Simulation summary

Calculations on La2CuZn4Ge3 in P-4m2 with r²SCAN yield a main component V_zz of the EFG tensor at La of -6.36 ×10²¹ V/m², an EFG asymmetry (La) of 0.67, a magnitude of the La quadrupole coupling constant of 31.7 MHz, a position of the highest-frequency peak in the lanthanum NQR spectrum of 6.47 MHz, a main component V_zz of the EFG tensor at Cu of -4.32 ×10²¹ V/m² and an EFG asymmetry (Cu) of 0.00.

Calculations on AgZnRhF6 in P-31c with r²SCAN yield an Ag 4d orbital occupancy per atom of 9.9, a VBM-referenced center of mass of the occupied Ag 4d partial DOS of -0.94 eV, a Zn 3d orbital occupancy per atom of 10, a VBM-referenced center of mass of the occupied Zn 3d partial DOS of -4.92 eV, a Rh 4d orbital occupancy per atom of 7.1 and a VBM-referenced center of mass of the occupied Rh 4d partial DOS of -2.10 eV.

With r²SCAN, we obtain for FeRh3Ti4 in P4/mmm an average volume of titanium atoms by Bader partitioning of 9.7 Å3, an average volume of iron atoms by Bader partitioning of 16.2 Å3 and an average volume of rhodium atoms by Bader partitioning of 20.0 Å3.

Calculations on La3Mg2Sn4 in C2/m with r²SCAN yield an imaginary part of the dielectric constant due to interband transitions at 0.5 eV of 29, an imaginary part of the dielectric constant due to interband transitions at 0.75 eV of 31, an imaginary part of the dielectric constant due to interband transitions at 1 eV of 26, an imaginary part of the dielectric constant due to interband transitions at 1.25 eV of 23, an imaginary part of the dielectric constant due to interband transitions at 1.5 eV of 19 and an imaginary part of the dielectric constant due to interband transitions at 2 eV of 20.